Calculated properties

- manganese(II) metaphosphate (No. 162), Cl substitutional on O (ClO), 1 in every 18 substituted: PBEsol+U total spin magnetic moment of the cell 14 μB, largest atomic spin magnetic moment 4.719 μB
- ScInN2 (scandium indium nitride) (No. 123), Ti substitutional on Sc (TiSc), 1 in every 8 substituted: DFT (PBEsol) (remark: doubtful) total spin magnetic moment of the cell 0.159 μB, largest atomic spin magnetic moment 0.065 μB
- Ni2TiO4 (Fd-3m), Al substituting for Ti, 12.5% Al: DFT (PBEsol) (remark: doubtful) total spin magnetic moment of the cell 30.99 μB
- AlGaPAs (No. 156), Si substitutional on Ga (SiGa) (next to 3 As and 1 P), 1 in every 8 substituted: DFT (PBEsol) (remark: doubtful) total spin magnetic moment of the cell 0.175 μB, largest atomic spin magnetic moment 0.012 μB
- zirconium oxide (No. 60), neutral native Zr interstitial (Zr(i)), 24 atoms per supercell: DFT (LDA) (remark: doubtful) total spin magnetic moment of the cell 0.433 μB, largest atomic spin magnetic moment 0.118 μB
- β-thorium chloride, neutral Cl vacancy (VCl), 30 atoms per supercell: DFT (LDA) total spin magnetic moment of the cell 0.997 μB, largest atomic spin magnetic moment 0.276 μB
- GaIn3As4 (gallium indium arsenide) (No. 160), Sn substitutional on As (SnAs) (site 3 of 4), 1 in every 16 substituted: PBE+D3 (remark: doubtful) total spin magnetic moment of the cell 0.000 μB, largest atomic spin magnetic moment 0.000 μB
- 2H-gallium monosulfide, Hg substitutional on Ga (HgGa), 25% Hg substitution: PBEsol+D3(BJ) (remark: doubtful) total spin magnetic moment of the cell 0.165 μB, largest atomic spin magnetic moment 0.091 μB
- indium gallium zinc oxide (No. 160), neutral In vacancy (VIn), 28 atoms per supercell: DFT (PBE) total spin magnetic moment of the cell 3.001 μB, largest atomic spin magnetic moment 0.422 μB
- 1T-stannic selenide (No. 164), Ga substitutional on Sn (GaSn), 1 in every 9 substituted: PBEsol+D3(BJ) (remark: doubtful: the moment doesn't fit the electron count, so bands are partly filled on this k-mesh) total spin magnetic moment of the cell 0.653 μB, largest atomic spin magnetic moment 0.049 μB
- SnPtS4 (P-3m1), I substituting for S (next to 3 Pt), 1 in 16: r²SCAN+rVV10 (remark: doubtful: the moment doesn't fit the electron count, so bands are partly filled on this k-mesh) total spin magnetic moment of the cell 0.812 μB, largest atomic spin magnetic moment 0.161 μB
- carbon, substitutional B impurity (BC) in a sheet, 1 in every 32 substituted: PBE+D3(BJ) (remark: doubtful: the moment doesn't fit the electron count, so bands are partly filled on this k-mesh) total spin magnetic moment of the cell 0.556 μB, largest atomic spin magnetic moment 0.077 μB
- barium titanium oxide (No. 38), neutral Ti vacancy (VTi), biaxial ε_∥ = +2.4% on (001), 30 atoms/cell: DFT (r2SCAN) total spin magnetic moment of the cell 4 μB, largest atomic spin magnetic moment 0.395 μB
- TiVAl2O6 (titanium vanadium aluminum oxide) (No. 148), neutral Al on the vanadium site (Al(V)), 40 atoms per supercell: DFT (PBEsol) total spin magnetic moment of the cell 10 μB, largest atomic spin magnetic moment 2.158 μB
- NbTaAl2N4O2 (No. 1), neutral Al vacancy (VAl) (site 1 of 2), 30 atoms per supercell: r²SCAN+D3(BJ)-ATM total spin magnetic moment of the cell 3 μB, largest atomic spin magnetic moment 0.646 μB
- AuAlC2N4 (C2/m), neutral N vacancy (site 1 of 2), 24-atom cell: DFT (LDA) (remark: doubtful) total spin magnetic moment of the cell 0.006 μB, largest atomic spin magnetic moment 0.002 μB
- Mg4GeSiO8 (No. 156), neutral Mg vacancy (VMg) (site 1 of 2), 28 atoms per supercell: DFT (r2SCAN) total spin magnetic moment of the cell 2 μB, largest atomic spin magnetic moment 0.357 μB
- Mg2AsBr (No. 160), neutral Br vacancy (VBr), 28 atoms per supercell: DFT (PBEsol) total spin magnetic moment of the cell 0.992 μB, largest atomic spin magnetic moment 0.030 μB
- Mg2CdHgTe4 (magnesium cadmium mercury telluride) (No. 6), neutral Mg vacancy (VMg) (site 2 of 2), 32 atoms per supercell: MS2 (remark: doubtful: the moment doesn't fit the electron count, so bands are partly filled on this k-mesh) total spin magnetic moment of the cell 1.234 μB, largest atomic spin magnetic moment 0.114 μB
- HfZrSnSe6 (P3m1), Sb substituting for Se (site 1 of 6), 1 in 24: optB86b-vdW (remark: doubtful) total spin magnetic moment of the cell 0.261 μB, largest atomic spin magnetic moment 0.045 μB
- InGaAl2O6 (indium gallium aluminum oxide) (No. 8), P substitutional on O (PO) (next to 2 Al, 1 Ga and 1 In), 1 in every 18 substituted: PBE+D3 total spin magnetic moment of the cell 1 μB, largest atomic spin magnetic moment 0.647 μB
- Sn2GeSSe5, Sb substitutional on Sn (SbSn) (next to 2 S and 4 Se) in a sheet, 1 in every 6 substituted: DFT (r2SCAN) (remark: doubtful) total spin magnetic moment of the cell 1 μB
- Li4BaP2 (lithium barium phosphide) (No. 141), neutral Li on the P site (LiP), 28 atoms per supercell: DFT (PBEsol) (remark: doubtful: the moment doesn't fit the electron count, so bands are partly filled on this k-mesh) total spin magnetic moment of the cell 0.890 μB, largest atomic spin magnetic moment 0.021 μB
- ZrHfSi2O8 (No. 119), Ga substitutional on Si (GaSi) (site 1 of 2), 1 in every 6 substituted: DFT (PBEsol) (remark: doubtful: the moment doesn't fit the electron count, so bands are partly filled on this k-mesh) total spin magnetic moment of the cell 0.768 μB, largest atomic spin magnetic moment 0.077 μB